First-principles data

PBE run on Sn3GeO8 [P2/m], neutral O vacancy (site 1 of 4), 24-atom cell finished: average outward movement of the atoms coordinating the defect site = -0.016 Å, largest displacement of a host atom = 0.109 Å
PBE run on VPdNi [Imm2], (110) surface, 8.6 Å film finished: calculated electronic band gap = 0.0 eV
PBEsol run on β-Si3N4 [P63/m], (0001) surface, 4.4 Å film finished: electron affinity = 4.6 eV; vs experiment: Si3N4 (amorphous): electron affinity 2.1 eV
LAK run on hexagonal ordered Mg₀.₅Zn₀.₅O [P6̄m2], neutral interstitial fluorine, supercell size: 32 atoms, reference: pure elements (remark: doubtful: it includes the strain energy of another functional's geometry) finished: defect formation energy = -0.6 eV
PBEsol run on orthorhombic Mn₂CoNiP₂ (100) [Pmn2₁], 5.1 Å slab finished: surface energy γ = 2.3 J m-2
r2SCAN run on tetragonal CoAl₂ [I4/mmm] (remark: without LO-TO splitting) finished: highest-frequency Γ mode without LO–TO splitting = 475 cm-1
PET-MAD-S 1.6 (machine-learned potential) run on Ga3AlSb4 [Cm], neutral Ga-on-Al antisite (site 1 of 2), 32-atom cell, from the pure elements finished: defect formation energy = 0.0 eV
LDA run on Ge23AsSi8 [P3m1] (remark: doubtful) finished: largest local magnetic moment (spin contribution) = 0.000 μ_B
HSE06@PBE run on trigonal ordered In₀.₅Ga₀.₂₅Al₀.₂₅P [P3m1] finished: calculated lowest direct band-gap energy E_dir = 1.387 eV
PBE+rVV10L run on orthorhombic nickel germanide (100) [Pnma], 13.5 Å slab finished: density of electronic states g(E) within roughly 0.2 eV on either side of the Fermi level = 0.481 states/eV per atom
PW91 run on NiFe, (110) film, about 9 Å thick ({100} on the underlying cubic axes), with Mn for the outermost Fe (remark: doubtful) finished: spin polarisation in the vicinity of the Fermi level = -53.77 %
r2SCAN run on monoclinic LiAg₂ (001) [P2/m], 13.5 Å slab finished: surface energy γ = 0.8 J m-2
PBEsol run on Ta₂CS, slab model of the (112̄0) surface, approximately 8 Å thick, indexed in the ordered unit cell, with Si on the outermost C sites finished: work function Φ = 4.6 eV
PBE run on trigonal Hf₅ZrN₆ [P31m], neutral missing nitrogen atom, 36-atom host supercell finished: average outward movement of the atoms coordinating the defect site = 0.027 Å, largest displacement of a host atom = 0.071 Å
r2SCAN+SOC run on tetragonal thorium silicate (110) [I4₁/amd], 10.1 Å slab finished: electron affinity = 2.5 eV
RPBE run on YSc2InN4 [I-4m2] (remark: doubtful: it includes the strain energy of another functional's geometry) finished: formation energy from the elements = -1.3 eV atom⁻¹
PBE run on monoclinic ordered AlP₀.₂₅As₀.₇₅ (010) [Cm], 10.0 Å slab finished: electron affinity = 4.5 eV
PBE run on WHfO4 [Pmmm], (010) surface, 10.3 Å film finished: density of electronic states g(E) within roughly 0.2 eV on either side of the Fermi level = 0.346 states/eV per atom
PBEsol run on trigonal ordered In₀.₅Ga₀.₅Bi (112̄0) [P3m1], 4.6 Å slab finished: valence band maximum below the vacuum level = 4.6 eV
PBEsol run on orthorhombic V₃Si₄As₂ (001) [C222], 6.4 Å slab finished: surface energy γ = 2.1 J m-2
PBEsol run on tetragonal NbSF₂ [P4/mmm], tantalum incorporated on the niobium sublattice, Ta doping level: 12.5% finished: lattice constant a = 4.054 Å, unit-cell edge length c = 4.675 Å, mean dopant–neighbour distance over the 4 closest atoms = 2.004 Å, relative change in volume per atom = 0.056 %
LDA run on B2 TiZn (110), 4.4 Å slab (remark: doubtful: it includes the strain energy of another functional's geometry) finished: surface energy γ = 2.1 J m-2
PBE+D3(BJ) run on PbSnI4 [R-3m], Sb substituting for Sn, 1 in 4 (remark: doubtful: the moment doesn't fit the electron count, so bands are partly filled on this k-mesh) finished: net spin magnetisation per cell = 0.559 μ_B, largest local magnetic moment (spin contribution) = 0.138 μ_B
PBE run on BaSrTiO4 [I4mm] finished: conduction-band effective mass = 0.64 mₑ